| formula | symmetry | case | method | remark | result |
|---|---|---|---|---|---|
| β-Si3N4(0001) with 6.0 NH2 and 6.0 NH per nm² | - | band of the Si-N stretch of NH2 bonded to Si (2 modes per cell) at the reacting site before the step N-HfCl(NH2)2* + NH3 → N-Hf(NH2)3* + HCl (earlier: HfCl4 binds at N-H and loses Cl as HCl, then NH3 replaces the grafted group's Cl with NH2, releasing HCl (twice)), 1.5 nm² cell | DFT-PBEsol | - | average length of the stretching bonds 1.737 Å |
| bond scission step SiH3CH3* → SiH2CH3* + H* on the Ni/Si-terminated (111) facet of NiSi at an initial coverage of 6.9 Cl* per nm² | - | surface cell area 1.16 nm² | RPBE//rev-vdW-DF2 | the saddle has no imaginary mode on a rigid slab; the surface itself rearranges; it binds differently on the clean surface | ΔE_TS relative to the clean surface (gas-phase reference for both) 0.51 eV |
| metathesis reaction TaHCl4 + BH3 → TaH2Cl3 + BH2Cl in the gas phase | - | - | collision-limit rate theory on PBE0-D3(BJ)//ωB97X-D3(BJ) | not checked against measurements; no saddle was found, and the real rate may be far lower; the pair may be trapped as a complex | upper-bound log₁₀[k_∞(100 °C)/(cm³ molec⁻¹ s⁻¹)] -14.7; upper-bound log₁₀[k_∞(200 °C)/(cm³ molec⁻¹ s⁻¹)] -13.3; upper-bound log₁₀[k_∞(300 °C)/(cm³ molec⁻¹ s⁻¹)] -12.5; upper-bound log₁₀[k_∞(400 °C)/(cm³ molec⁻¹ s⁻¹)] -11.8 |
| monoclinic ZrO2 | P2_1/c | Tc_Zr, charge -3, spin 1, about C1 symmetry, nucleus: O with 3 Zr at 2.06 to 2.14 Å, 3.06 Å from the atom with the most spin | DD-PBE0 on HSE06 geometries | this charge is never the stable one; the ground state is unsure | ¹⁷O Fermi contact term -2.54 MHz; ¹⁷O anisotropic HFCC A_aniso (A∥ = A_iso + 2A_aniso) -0.66 MHz; ¹⁷O NQCC 1.15 MHz; Voronoi spin population of the atom 0.011 electrons |
| TS of the ligand exchange In(CH3)3(g) + TiCl4(g) → In(CH3)2Cl(g) + Ti(CH3)Cl3(g) | - | S = 0 pathway | ωB97X-D3(BJ) | - | d(In–C) of the breaking bond 2.19 Å; In–C Mayer BO (bond being broken) 0.86; d(Ti–Cl) of the breaking bond 2.23 Å; Ti–Cl Mayer BO (bond being broken) 0.99; distance between the In and Cl atoms of the bond being made 2.75 Å; BO_Mayer(In–Cl) of the forming bond 0.19 |
| gaseous As(NEtMe)2(OH) | - | name: bis(ethylmethylamino)(hydroxy)arsine | G0W0@ωB97X-D3(BJ)//ωB97X-D3(BJ) | - | binding energy of the occupied level numbered 13 from the HOMO, degenerate sets counted once 15.9 eV; binding energy of the occupied level numbered 14 from the HOMO, degenerate sets counted once 16.3 eV; binding energy of the occupied level numbered 15 from the HOMO, degenerate sets counted once 16.7 eV; binding energy of the occupied level numbered 16 from the HOMO, degenerate sets counted once 18.4 eV; binding energy of the occupied level numbered 17 from the HOMO, degenerate sets counted once 19.4 eV |
| atomic Cl on TaSi2(10-12), Si termination, precovered by 5.2 Cl per nm² | - | surface cell area 1.53 nm² | RPBE//rev-vdW-DF2 | the same calculation in rev-vdW-DF2 missed its lab check on clean surfaces | ΔE_ads (negative for stable adsorption) -3.20 eV; shift in adsorption energy vs. the clean surface (positive if weaker) -0.09 eV |
| CH2OH adsorbed on Rh(211) precovered with 1.7 (Cp) per nm² | - | 1.78 nm² cell | optB88-vdW//rev-vdW-DF2 | the same calculation in rev-vdW-DF2 missed its lab check on clean surfaces; the search may have missed a lower arrangement of the layer | formation energy relative to CH4(g), H2O(g) and H2(g) 0.63 eV |
| Cu | Fm-3m | ordered alloy with Ru on 1 of 16 Cu sites, neutral Cu15Ru cell of symmetry Im-3m, in tension along [110], other stresses relaxed | RPBE | - | true tensile stress at 10% strain 3.75 GPa |
| amorphous mixed oxide of indium, gallium and zinc in the atomic proportions 3:2:1 | - | O atom (bonded to 1 In and 2 Ga; 2.93 Å from the defect) at an O vacancy (charge 0; the missing O was bonded to 1 In and 2 Ga; nearest metals Ga at 1.5 Å, Ga at 1.7 Å, In at 2.7 Å, Ga at 3.3 Å and Zn at 3.6 Å) | DFT (r2SCAN) | such values missed their lab check; a learned potential made the glass | C_Q(¹⁷O) 6.00 MHz; quadrupolar asymmetry 0.35 |
| As vacancy near the interface of Al2O3 on cation-terminated In0.5Ga0.5As(001) | - | 4.9 Å into the In0.5Ga0.5As from interface 1, the upper cation-terminated (001) face of In0.5Ga0.5As against Al2O3, site bonded to 2 Ga + 2 In | hybrid DFT (HSE06) | one site in one model; one charge is only metastable; includes a wider rearrangement of the stack; not converged with the cell's size; this method missed its lab check; includes rebonding | ΔQ = (Σ m_i ΔR_i²)^½ between charge states +3 and +1 19.8 amu^½ Å |
| (Sr, Si)-codoped w-AlN with Sr on 12.5% and Si on 12.5% of cation sites | - | zero stress, single Al36Sr6Si6N48 SQS, homogeneous polarization switching via the nonpolar h-BN-like phase | DFT-PBEsol | the same calculation in r2SCAN+rVV10 missed its lab check; real films switch at far lower fields | intrinsic coercive field from max. dE/dP along the path, forward switching 36.0 MV/cm; intrinsic coercive field from the maximum slope of the switching path, backward 34.7 MV/cm |
| Si2CN4 | Aea2 | Ta on Si's site, with chemical potentials relative to the elements of -3.38 eV for Ta and -2.98 eV for Si | r2SCAN with HSE06 band edges | the host itself is unstable; the chemical potentials are unsure; not checked against measurements | formation energy in the +1 charge state with the Fermi level at the valence band maximum -0.53 eV; formation energy in the 0 charge state with the Fermi level at the valence band maximum 2.74 eV; formation energy in the -1 charge state with the Fermi level at the valence band maximum 6.94 eV; formation energy in the -2 charge state with the Fermi level at the valence band maximum 11.64 eV; ΔH_f (E_F = E_VBM + E_g/2) 2.36 eV |
| m-HfO2 (P21/c) with 3.12% Se on the anion sublattice | - | fully relaxed Hf32O62Se2 supercell | DFT (LDA) | not checked against measurements | minimum pseudocubic lattice parameter 5.075 Å; intermediate edge length of the pseudocubic cell 5.177 Å; longest pseudocubic axis 5.210 Å |
| Zr at the (20-21)[1-210] symmetric tilt grain boundary of hcp Ru | - | solute swapped for a Ru atom 2.2 Å from the plane of the boundary, one per 0.72 nm² of boundary area | DFT (r2SCAN) | this method missed its lab check | dopant or impurity segregation energy, bulk Ru substitutional site as zero (negative if trapped) -0.09 eV |
| SiO2 (nitrided) on SiC (4H polytype, (11-20) plane) | - | Si atom (bonded to 1 H at 1.48 Å, 1 N at 1.81 Å and 2 C at 1.82 to 1.92 Å; 5.7 Å from the defect's centre; 0.7 Å into the 4H-SiC from the interface) at interstitial H (charge -1; 2.4 Å into the amorphous SiO2 from the interface) in a stack | PBEsol ΔSCF on HSE06 geometries | atoms' shifts narrowly missed their lab check; one small model of the interface; the frozen core made Si's shifts 12% too large in test molecules | XPS binding-energy shift of Si 2p from the same atom's defect-free value -0.90 eV; initial-state contribution to the Si 2p core-level shift relative to the same atom without the defect -0.89 eV; final-state (screening) contribution to the Si 2p binding energy shift relative to the same atom in the defect-free structure -0.01 eV |
| tetragonal ordered In0.5Al0.5P | P-4m2 | Rh_In | r2SCAN with HSE06 band edges | such peaks were too low in GaN | E_em (radiative h⁺ capture, initial charge -1) 1.12 eV |
| rutile GeO2 | P4_2/mnm | N_O, spin-polarized, total moment 1 μB at charge state +4 and 0 μB at charge state +3, not the lowest-energy structure but a metastable one at charge state +3 | DFT (r2SCAN) | it has rearranged away from the named sites; the same atoms are lower as another defect; one charge is never the lowest (negative U); one charge would lose its carrier to a band; from an extrapolated curve; such barriers missed their lab check, and real ones can be far lower | classical e⁻ capture barrier (CCD curve crossing, q_initial = +4) 0.18 eV; non-radiative electron-capture barrier by Marcus theory, starting from charge state +4 0.26 eV; Marcus-theory energy barrier to hole capture, initial charge +3 0.57 eV |
| α-cristobalite SiO2(101) at a hydroxyl coverage of 4.9 nm⁻² (one OH per silanol Si) | - | reaction O-H* + Si3H8 → O-SiH2(SiH3)* + SiH4 (first ligand exchange), 1.63 nm² supercell | r2SCAN+rVV10 | - | calculated thin-slab band gap including surface states after the reaction and removal of any gaseous product 5.73 eV |
| layered hexagonal (held flat) Zn0.67Mg0.33O with Be on 4.17% of the cation sites | - | stress-free, one quasi-random Zn30Mg16Be2O48 cell | DFT-PBEsol | the same calculation in HSE06 missed its lab check | calculated band gap E_g (counting any defect levels) 1.49 eV |
| cubic ordered Mg0.125Zn0.875Se | F-43m | Ag_Mg, alloy with ordered site occupancies | DD-RSH-CAM | a lower state may be missing; this method missed its lab check on levels | ZPL (e⁻ capture at q = 0) 2.35 eV; reorganization energy for electron capture by the q = 0 defect 0.20 eV; average phonon energy for electron capture in charge state 0 24 meV; lower bound on the electron–phonon coupling strength (Huang–Rhys S) for electron capture at defect charge 0 8.5; classical barrier for nonradiative electron capture in the 0 charge state 5.68 eV; luminescence band maximum for radiative capture of an electron by the defect with charge 0 2.15 eV |
| cubic AlAs | F-43m | substitutional C on the As site at the Al-core 90° Shockley partial, Burgers vector 1/6⟨112⟩, line along ⟨110⟩, glide plane (111), core structure: glide set, with the double-period reconstruction, one defect per 16.1 Å of line | HSE06 on r2SCAN geometries | the same calculation in r2SCAN missed its lab check in Si; includes the potential of a charged line, which depends on the cell | segregation energy from the bulk (charge state -1) to the dislocation core (charge state +1), Fermi level at mid-gap, sign chosen so that positive means attraction 0.75 eV; dislocation binding energy of the defect with charge -1, positive if attractive 0.05 eV |
| the gas-phase ligand exchange ReCl5 + SiH(CH3)3 → ReHCl4 + SiCl(CH3)3 | - | - | CCSD(T)//ωB97X-D3(BJ) | not checked against measurements; strong spin-orbit coupling is left out | enthalpy of reaction at 298 K -52.5 kJ mol⁻¹ |
| metathesis reaction SnCl2 + Ga(CH3)3 → Sn(CH3)Cl + Ga(CH3)2Cl in the gas phase | - | - | PW6B95-D3(BJ)//ωB97X-D3(BJ) | not checked against measurements | enthalpy of reaction at 298 K 8.3 kJ mol⁻¹ |